1. (001)-oriented Pb₂RuBiO₆ surface [No. 14], 8.3 Å film: DFT-HSE06 (remark: not the ground state) largest spin moment on one atom 1.526 μB
2. MnRh₂S₄ [No. 141]: DFT-PBEsol largest spin moment on one atom 3.576 μB
3. Sr2SnO4 [P42/ncm], Rh substituting for Sr, 1 in 8: DFT (LDA) (remark: doubtful: differences from other cells or methods may come from unequal k-meshes, smearings or other settings) largest spin moment on one atom 0.511 μB
4. KGdTe4 [P4/nbm], (100) surface, 13.5 Å film: DFT-HSE06 largest spin moment on one atom 7.102 μB
5. YHBrI, neutral Y vacancy in a sheet, 36-atom cell: DFT-r2SCAN (remark: doubtful: differences from other cells or methods may come from unequal k-meshes, smearings or other settings) largest spin moment on one atom 0.483 μB
6. (100)-oriented FeSb₂O₆ surface [No. 136], 7.0 Å film: DFT-r2SCAN (remark: doubtful: the result may have an error that comes from the set-up or the analysis) largest spin moment on one atom 3.764 μB
7. Rb₂CoF₆ [No. 225]: TASK largest spin moment on one atom 3.538 μB
8. SiO2 [P1], Nb substituting for Si (site 2 of 4), 5% Nb: DFT-r2SCAN (remark: doubtful: differences from other cells or methods may come from unequal k-meshes, smearings or other settings) largest spin moment on one atom 0.698 μB
9. (100)-oriented gadolinium nickelate surface [No. 62], 8.2 Å film: DFT-HSE06 largest spin moment on one atom 6.935 μB
10. Fe₆Co₅Ni, (101̄0)-oriented slab, about 10 Å thick ({211} on the underlying cubic axes), with Mo for the outermost Fe: BEEF-vdW (remark: doubtful) largest spin moment on one atom 2.790 μB
11. Al2SiO5 [Pnnm], Sb substituting for Si, 1 in 4: DFT-r2SCAN (remark: doubtful: differences from other cells or methods may come from unequal k-meshes, smearings or other settings) largest spin moment on one atom 0.167 μB
12. GdCuO₂, (112̄0)-oriented slab, about 7 Å thick (on the ordered crystal's own axes), with Ga for the outermost Gd: DFT-PBEsol largest spin moment on one atom 6.846 μB
13. GeCr₂VSe₆ [No. 146], neutral H interstitial, 40-atom cell: HSE03 (remark: doubtful: the result may have an error that comes from the set-up or the analysis) largest spin moment on one atom 3.130 μB
14. (110)-oriented Rb₂ReBr₆ surface [No. 225], 11.1 Å film: DFT-PBEsol (remark: not the ground state) largest spin moment on one atom 2.034 μB
15. MgZn3Si2O8 [C2], neutral Si vacancy, 28-atom cell: DFT-r2SCAN (remark: doubtful) largest spin moment on one atom 0.738 μB
16. BaSrZrMnO₆ [No. 216]: LDA+U (remark: not the ground state) largest spin moment on one atom 2.896 μB, energy of mixing from Sr2ZrMnO6 and Ba2ZrMnO6 in the Fm-3m structure 5.139 meV/atom
17. Sr2RuRhO6 [R-3]: r²SCAN50 largest spin moment on one atom 2.317 μB
18. BaV3O8 [P21/m]: WC largest spin moment on one atom 0.783 μB
19. VSnSe4 [C2/m], sheet, 2 layers: HSE06+D3(BJ) largest spin moment on one atom 1.591 μB
20. ScInMn₂O₆ [No. 146]: GAM largest spin moment on one atom 4.264 μB
21. MgInVCl6 [P312], (11-20) surface, 12.6 Å film: DFT-PBEsol (remark: doubtful: the result may have an error that comes from the set-up or the analysis) largest spin moment on one atom 1.901 μB
22. (112̄0)-oriented TlMnAsI₆ surface [No. 149], 7.3 Å film: PBEsol+SOC largest spin moment on one atom 4.207 μB, largest orbital moment on one atom, in size 0.028 μB
23. MnCr₂O₈ [No. 147]: DFT (LDA) largest spin moment on one atom 2.658 μB
24. Pb2HfRuO6 [I4/m], (100) surface, 8.5 Å film: DFT-r2SCAN largest spin moment on one atom 1.229 μB